Calculated properties

NiPd3Ga2 (Ibam) by r2SCAN → unsigned quadrupole coupling constant (QCC) of Ga 18.1 MHz, frequency of the uppermost Ga NQR line 9.11 MHz